crystal	space group	system	theory	remark	result
atomic oxygen incorporated interstitially just below the (101̄0)-oriented Ru surface	-	O coverage 14.4 atoms/nm² (10 per cell), most weakly bound atom at its most stable subsurface site within 2.15 Å of the surface, the rest staying adsorbed	rev-vdW-DF2	-	maximum host displacement Δr_max due to all O atoms in the cell 0.54 Å; O-induced host strain energy (supercell total for all O atoms) 3.05 eV
amorphous In-Ga-Zn-O (In:Ga:Zn = 2:3:1)	-	O atom (bonded to 1 In, 2 Ga and 1 Zn; 2.41 Å from the defect) at an O vacancy holding two H (charge 0; as two H on metals; the missing O was bonded to 1 In and 2 Ga; nearest metals Ga at 1.8 Å, In at 2.2 Å, Ga at 2.4 Å, Ga at 3.4 Å and Ga at 3.8 Å)	LAK on r²SCAN geometries	such values missed their lab check; a learned potential made the glass	¹⁷O quadrupole coupling constant (C_Q) -1.86 MHz
molybdenum mononitride (MoN)	Pnma	bound Cl–vacancy pair, with the vacancy on the N site,, Cl adjacent to 6 Mo and 7 N	r²SCAN+rVV10 on rescaled r²SCAN geometries	not checked against measurements; the small cell strains the interstitial, raising its energy	binding energy of interstitial chlorine to the vacancy excluding ZPE (positive for attraction) 4.34 eV; trapping energy of interstitial chlorine at the vacancy (positive if trapping is favourable, including r2SCAN zero-point energy) 4.33 eV
cubic gallium arsenide	-	N–Ga defect pair (N_As–Ga_As), charge +1, spin 1/2, about C1 symmetry, nucleus: As with 4 Ga at 2.45 to 2.47 Å, 3.83 Å from the atom with the most spin	r²SCAN on HSE06 geometries	-	eQV_zz/h at the ⁷⁵As nucleus 31.1 MHz; net spin within the atom's Voronoi cell 0.043 electrons
amorphous In-Ga-Zn-O (In:Ga:Zn = 3:2:1)	-	nearest metal to an H on metal at an O vacancy holding one H (charge +1)	LAK ΔSCF on r²SCAN geometries	not checked against measurements; a learned potential made the glass; without the cell's charged background, about 0.2 eV higher per unit of positive charge; some sites include a lasting rearrangement of the glass	Ga 2p XPS binding-energy shift from the element's average in the defect-free film (mean over 13 Ga-occupied sites) 0.13 eV; Ga 2p BE shift vs. the defect-free film's Ga mean (lowest of 13 Ga sites) -0.45 eV; ΔBE(Ga 2p) relative to the Ga mean in the defect-free film (max of 13 Ga sites) 0.48 eV; Ga 2p XPS binding energy shift from the gallium average of the defect-free film, mean of the 7 sites coordinated to 3 O and 1 H 0.17 eV; Ga 2p XPS binding energy shift from the gallium average of the defect-free film, mean of the 6 sites coordinated to 4 O and 1 H 0.07 eV; In 3d XPS binding-energy shift from the element's average in the defect-free film (mean over 10 In-occupied sites) 0.09 eV
the reaction AlH(CH3)2* → AlH(CH3)* + CH3* on Al/Ni-terminated NiAl(110) precovered with 3.7 (Cp) per nm²	-	1.64 nm² cell	harmonic transition-state theory on RPBE//rev-vdW-DF2	the barrier may be far too high, as the path may not begin at the reactant's lowest pose	log10(k_rev/s⁻¹) at 300 °C, per site at unit coverages 6.9
SiO₂ on a Si(001) substrate	-	Si dangling bond (backed by three Si, a model of the Pb1 centre) near the interface, 0.6 Å into the Si from interface 2, total charge 0, reaction: Si-H + H2S → Si-SH + H2	r²SCAN+rVV10 + transition-state theory with a kT/h prefactor	one path at one site in one model; the reactants have a lower arrangement; not checked against measurements	log10(k_f/s⁻¹) with zero-point energy correction at 125 °C -3.2; log10(k_f/s⁻¹) with zero-point energy correction at 400 °C 3.6
In-P bond oxidation in an aqueous medium with H₂O₂ as the oxidizing agent (InP represented by an In(OH)₂(H₂O)-PH₂ cluster)	-	explicit solvation by 3 extra waters, 1 molar etchant, oxidation in more than one elementary step	PBE0-D3(BJ)/SMD//B3LYP-D4	this method missed its lab check; includes the metal's uptake of water; the metal may hold too few waters	fourth transition-state free energy with respect to infinitely separated reactants (2 hydrogen transfers, 25 °C) -292.7 kJ/mol; Gibbs energy of the fourth intermediate relative to the separated reactants (with the bond whole and a new group other than water on the metal after the oxidant has split, 25 °C) -296.6 kJ/mol; Gibbs free energy at 25 °C of the fifth transition structure (breaking In–P bond) referenced to the infinitely separated reactants -278.8 kJ/mol
amorphous In-Ga oxide (In:Ga = 1:2)	-	In atom (neighbours O at 2.14, 2.15, 2.20 and 2.22 Å; H at 2.42 Å; nearest metal Ga at 3.02 Å; 2.26 Å from the defect) with the most spin in its sphere at an O vacancy holding one H (charge 0; as H on metal; the missing O was bonded to 1 In and 3 Ga; nearest metals Ga at 1.4 Å, Ga at 2.2 Å, In at 2.3 Å, Ga at 2.7 Å and Ga at 3.3 Å)	DFT-r2SCAN	a learned potential made the glass; it may ionize in a larger cell; this form is never the stable one in HSE06	integrated s spin density within the atom's PAW sphere 0.173 electrons; p-projected spin density integrated over the atomic PAW sphere 0.066 electrons; local d spin magnetization in the PAW sphere 0.006 electrons
Ta	P42/mnm	Be migration by the interstitial mechanism	RPBE on r²SCAN geometries	not checked against measurements	dissolution energy of Be at the rate-limiting saddle point (reference: bulk beryllium) 2.21 eV
In-Zn-O in the amorphous phase (In:Zn at. ratio 1:5)	-	O atom (bonded to 4 Zn; 2.96 Å from the defect) at an O vacancy with one H 3.5 Å away (charge -1; as H on metal; the missing O was bonded to 1 In and 3 Zn; the metals nearest to the vacant site are In at 1.6 Å, Zn at 1.9 Å, Zn at 2.6 Å, Zn at 2.6 Å and Zn at 3.0 Å)	DFT-r2SCAN	not checked against measurements; a learned potential made the glass; metals trap two of the electrons, and in HSE06 such forms are almost never as stable as charge +1; includes a lasting rearrangement of the glass; without the cell's charged background, about 0.2 eV higher per unit of positive charge; with the core hole its sign may differ	O 1s binding energy shift without final-state effects, relative to the O average in the defect-free film 0.41 eV; initial-state O 1s core-level binding energy shift relative to the same atom in the defect-free structure 0.33 eV
ZrO₂ (polar orthorhombic Pca2₁) doped with In on 6.25% of the cation sublattice and charge-balanced by vacancies on 1.56% of O sites	-	(111) thin film, in-plane biaxial strain +2%, one Zr₃₀In₂O₆₃ quasirandom supercell, homogeneous ferroelectric switching along the polar/spacer layer-exchange path	HSE06 on r²SCAN+rVV10 geometries	not checked against measurements	switching barrier E_b 23.4 meV per formula unit
rhodium aluminide (RhAl)	Pm3̄m	vacancy-mediated migration of Na, substitutional on the Al site, paired with V_Al	DFT-r2SCAN	not checked against measurements; an upper bound; activation energies built on it missed their lab check	3D migration barrier 2.14 eV; highest saddle-point energy for solute jumps, relative to the most stable solute–vacancy pair 1.63 eV
N dangling bond plus added H (two Si back-bonds) near the Si₃N₄/Al₀.₂₅Ga₀.₇₅N polar-face interfaces	-	d = 5.4 Å into a-Si₃N₄ from the metal-polar (0001) Al₀.₂₅Ga₀.₇₅N interface (#1)	DFT-r2SCAN	one site in one model; this method missed its lab check	d(N-H), q = 0 1.009 Å; nitrogen–hydrogen harmonic stretching wavenumber, charge state 0 3557 cm⁻¹; anharmonic N–H stretching frequency, charge state 0 3402 cm⁻¹; harmonic N–D stretching frequency, charge state 0 2599 cm⁻¹; N-D stretch frequency including anharmonicity, defect charge 0 2516 cm⁻¹
AbBcBbA BcCaCcB to AbBcBbA CaAbAaC sliding transition of a parallel WGe₂N₄ bilayer	-	stacking written from the bottom layer up, anion sites capitalized	r²SCAN+rVV10	not checked against measurements	second-order 2D elastic constant C11 of a single sheet 497.8 N/m; second-order 2D elastic constant C12 of a single sheet 153.9 N/m
an O vacancy holding one H in amorphous In-Ge oxide (In:Ge = 5:1)	-	Fermi level at the conduction band minimum, against ½O2 and ½H2	DFT-r2SCAN	a learned potential made the glass; not checked against measurements	formation energy spread (1σ) over sites at charge +1 0.22 eV
hydroxylated α-cristobalite SiO₂(101) (single silanols, 4.9 OH/nm²)	-	band of the O-H stretch of weakly hydrogen-bonded OH bonded to Hf and Si (one mode per cell) at the reacting site after the step Al-O-H* + HfCl4 → Al-O-HfCl3* + HCl (earlier: AlMe3 monomer binds at O-H and loses Me as CH4, then H2O replaces the grafted group's Me with OH, releasing CH4 (twice)), lateral cell size 1.6 nm²	DFT-PBEsol	not checked against measurements; the product may have lower forms; rough, from few k-points	I_IR per cell (in-plane, x + y) 820 km/mol
beta-gallium oxide	-	Li–C defect pair (Liᵢ–C_O), charge 0, spin 1/2, on the O site with 4 Ga at a mean 2.01 Å, about C1 symmetry, nucleus: Ga with 5 O at 1.95 to 2.17 Å and 1 C at 2.05 Å, 2.05 Å from the atom with the most spin	DFT-HSE06	this charge is never the stable one; the isotropic part lacks core polarization	A_iso(⁶⁹Ga) 74.3 MHz; dipolar hyperfine coupling T(⁶⁹Ga) (A∥ = A_iso + 2T) 11.0 MHz
amorphous In-Ga-Zn-O (In:Ga:Zn = 2:1:1)	-	O atom (neighbours Zn at 1.98 Å (which has 5 O), In at 2.07 Å (6 O), In at 2.08 Å (4 O); 2.6 Å from the defect) at an O vacancy with one H 3.4 Å away (charge 0; as H on metal; the missing O was bonded to 3 In and 1 Zn; the metals nearest to the vacant site are Ga at 1.7 Å, In at 1.8 Å, In at 2.3 Å, Zn at 2.9 Å and In at 3.6 Å)	DFT-r2SCAN	not checked against measurements; a learned potential made the glass; this form is never the stable one in HSE06	one-third of the trace of the ¹⁷O hyperfine tensor -49.0 MHz; ¹⁷O hyperfine coupling A_xx (smallest-magnitude principal value) -36.7 MHz; ¹⁷O HFC tensor principal value of intermediate magnitude -37.4 MHz; principal value of A(¹⁷O) with the largest magnitude -73.0 MHz
baddeleyite-type hafnium oxide	-	Ca–C defect pair (Ca_Hf–C_O), lowest-energy configuration for each charge state	DD-r²SCAN	the supercell may bias an open shell's anisotropy; not checked against measurements	lowest of the three principal elastic dipole components, charge -1, Fermi level pinned to the VBM (positive = lattice dilation) 7.3 eV; intermediate principal value of the elastic dipole tensor (positive = expansive) for charge state -1, Fermi level at the VBM 15.6 eV; largest principal value of the elastic dipole tensor in charge state -1 with the Fermi level at the VBM (positive for lattice expansion) 24.5 eV
α-Al₂O₃(0001), hydroxylated, 15.3 bridging OH groups/nm²	-	reaction O-AlBr2* + H2O → O-AlBr(OH)* + HBr (co-reactant's ligand exchange; following O-H* + AlBr3 → O-AlBr2* + HBr; the grafted Al is bonded to one O and two OH of the surface), 1.37 nm² slab cell	HSE06-D3(BJ)//r²SCAN+rVV10	not checked against measurements; other bonds change too	ΔE_rxn from the separated reactants to the separated products 0.37 eV; reaction energy from separated reactants to adsorbed products, before desorption -0.40 eV; product desorption energy 0.77 eV
fluorinated monoclinic ZrO2(-111), with 18.0 F per nm²	-	reaction Zr(Me2amd)* + 3 F* → Zr vacancy + ZrF3(Me2amd)(g) (Me2amd = N,N'-dimethylacetamidinate) at a top Zr atom (originally bonded to 6 F; already out on the surface, 6.4 Å from its lattice site), in a rebuilt form of the surface, 1.33 nm² cell	r²SCAN+rVV10	not checked against measurements; includes a rearrangement of the surface; the surface has many rebuilt forms, and lower ones may exist; the surface is metastable, as it has a lower form	energy change on desorption of the etch product 3.03 eV
Zn_Ni in a-Ni₅₀Zr₅₀	-	averaged over the different sites	RPBE on r²SCAN geometries	not checked against measurements; a learned potential made the glass; only 1 site gave a value; sites were chosen for an easy hop of the host's atom	dopant–vacancy pair binding energy, adjacent Ni vacancy, positive if attractive -0.03 eV; jump barrier into an adjacent nickel vacancy 0.49 eV
silicon carbide (SiC)	P6₃mc	gallium on the silicon sublattice at a threading edge dislocation with b = 1/3⟨11-20⟩, 4H stacking, [0001] line with b = 1/3⟨11-20⟩, glide on (11̄00), lowest-energy reconstruction found for the core, single defect per 10.1 Å length of dislocation	HSE06 on r²SCAN geometries	the same calculation in r2SCAN missed its lab check in Si; may not be converged with the cell's size; a better reconstructed core would probably bind less	defect–dislocation binding energy for q = -1, positive for attraction 1.52 eV; defect–dislocation binding energy for q = 0, positive for attraction 2.71 eV
IGZO (InGaZnO₄)	P2/m	W-on-In substitution, Ga and Zn ordered in rows, charge +1, spin 1, on the In site with 6 O at a mean 2.19 Å, about C2h symmetry, nucleus: In with 6 O at 2.14 to 2.24 Å, 3.33 Å from the atom with the most spin, mean of 4 alike	PBEsol on HSE06 geometries	sensitive to the k-mesh; the isotropic part lacks core polarization	¹¹⁵In isotropic hyperfine constant 405 MHz; anisotropic ¹¹⁵In hyperfine interaction constant b (A∥ = a + 2b) 2.85 MHz
gas-phase conversion of Nb(CH₃O)₅ to Nb(CH₃O)₄Cl via protonolysis by HCl with release of CH₃OH	-	-	transition-state theory with Eckart tunneling on ωB97M-V//ωB97X-D3(BJ)	this method missed its lab check on rates; overstated, as the saddle lies below the reactants	log10 rate constant (cm3 molecule-1 s-1, 100 °C, high-P limit) -10.6; log10 rate constant (cm3 molecule-1 s-1, 200 °C, high-P limit) -11.3; log10 rate constant (cm3 molecule-1 s-1, 300 °C, high-P limit) -11.7; log10 rate constant (cm3 molecule-1 s-1, 400 °C, high-P limit) -12.0
amorphous-phase LaAlO₃	-	one H2O molecule	transition-state theory on r²SCAN+rVV10	not checked against measurements; a learned potential made the glass; may hold only below about 10^-5 Pa; for the intact gas, which may also react with the glass; may be too low, as a cell with no path isn't counted; uncertain by an order of magnitude or more; a real film may be far more permeable; in some cells the gas reacts beyond the saddle, or one of the path's saddles is unconfirmed, so the barrier may be too low, or a lower path may be missing	log10 of the permeability in mol/(m s Pa) at 25 °C, dilute gas, median from one cell -43.0
wurtzite BeO	P63mc	Sr on Be's site	DFT-HSE06	the carriers may be the host's own; the host's gap may be too narrow	(+/0) donor level above the valence band 0.57 eV; donor ionization energy (+/0) 8.99 eV; (0/2-) transition level above the valence band 8.88 eV; (0/2-) transition level below the conduction band 0.68 eV
Ti(CH₃)Cl₃* + SiI₃* → Ti(CH₃)Cl₂* + SiClI₃* over Si/Ti-terminated C54 TiSi₂(131), with the axes ordered a < b < c	-	-	harmonic transition-state theory on rev-vdW-DF2	this method missed its lab check on barriers; the barrier may be far too high, as the top wasn't joined to the reactant; no saddle, as the path falls straight to the products; a reactant or product has no intact minimum	log10 of the forward rate constant in site⁻¹ s⁻¹ at 200 °C and unit coverages -7.0; log10 of the forward rate constant in site⁻¹ s⁻¹ at 300 °C and unit coverages -3.5; log10 of the forward rate constant in site⁻¹ s⁻¹ at 400 °C and unit coverages -1.0
tungsten disilicide (WSi₂)	I4/mmm	vacancy-mediated migration of Ga, substitutional on the Si site, paired with V_Si	DFT-r2SCAN	-	QTAIM charge of Ga in the ground-state configuration 0.20 e; μ(Ga) in the lowest-energy state 0 μB; relaxation volume in the lowest-energy state 0.3 Å3; d_min(Ga-Si) in the lowest-energy configuration 2.55 Å; d_min(Ga-W) in the lowest-energy configuration 2.60 Å
hydroxylated bixbyite Y2O3(111), with 3.1 bridging OH per nm²	-	C atom (in C5H7O2; bonded to 3 H and C; one of 2 alike) of reacted acetylacetone (enol) (split into C5H7O2 (on Y) and H (on O)), coverage 0.52 per nm²	r²SCAN on r²SCAN+rVV10 geometries	other products may be lower	C Bader charge (ground state) -0.08 e; QTAIM charge of C in the presence of the core hole, including the hole's charge -1.13 e; Bader electrons gained by the adsorbate upon core-hole creation (overestimates the charge transfer) 0.12; highest minus lowest initial-state C 1s core-level shift (CLS) among like atoms 0.07 eV
bare Ni(111)	-	ordered monolayer of the thiol C8H18S (R-SH → RS* + ½ H2, R = octyl), 3.85 molecules per nm², 1 per cell	BEEF-vdW on rev-vdW-DF2 geometries	not checked against measurements; uncertain by about 0.2 μB	Δμ_spin of the ferromagnetic slab (coated − uncoated) -0.2 μB per molecule